Computed values

compound  symmetry  case  method  result
W2S3Se  -  ultrathin sheet  HSE06@PBE  theoretical Eg^dir 2.447 eV
MgSnO2  P4/nmm  -  DFT-r2SCAN  orientationally averaged effective hole mass (harmonic average) 0.912 m_e